formula	symmetry	system	theory	result
In3AlAs2Sb2	No. 156	at a pressure of 2 GPa	GAM	volume 31.3 Å³/atom
MoWO6	No. 2	-	PBEsol	shear modulus (Hill average) 38.30 GPa; Young's modulus (Hill average) 86.85 GPa; highest zone-centre vibration of the computed cell 1034 cm⁻¹; energy of mixing from WO3 and MoO3 in the P21/c structure 5.767 meV/atom; Poisson's ratio (Hill average) 0.134; longitudinal speed of sound in a polycrystal 3.955 km/s
Sr2ZnNi3Si4N2	No. 21	-	PET-OMat-S (machine-learned potential)	shear modulus (Hill average) 51.93 GPa; Young's modulus (Hill average) 134.8 GPa; highest zone-centre vibration of the computed cell 947.3 cm⁻¹; energy of mixing from SrNi2Si2N and SrZn2Si2N in the I4/mmm structure -1.918 meV/atom; Poisson's ratio (Hill average) 0.298; longitudinal speed of sound in a polycrystal 5.980 km/s
YLuTi2N2O4	No. 5	-	r2SCAN+D3(BJ)-ATM	electron effective mass 0.84 m_e